DFT results

crystal; system; theory; remark; result
an O vacancy with added S near the interface of amorphous HfO2 on amorphous InGa3Zn2O8; 0.7 Å into the amorphous InGa3Zn2O8 from interface 1; HSE; "one site in one model; the glass itself may hold the carrier; includes a wider rearrangement of the stack; an unsure charge correction; this method missed its lab check"; ε(+6/0) − E_VBM, a-InGa3Zn2O8 2.52 eV
Ga interstitial near the amorphous Al2O3/amorphous InGa3Zn2O8 interface; 5.2 Å into the amorphous Al2O3 from interface 2, bonded to 4 O at charge +3, bonded to 1 O at charge +1; HISS; "one site in one model; one charge is only metastable; the same calculation in HSE06 missed its lab check"; "ε(+3/+2) − E_VBM, a-InGa3Zn2O8 4.24 eV; ε(+3/+1) − E_VBM, a-InGa3Zn2O8 4.03 eV; ε(+2/+1) − E_VBM, a-InGa3Zn2O8 3.82 eV"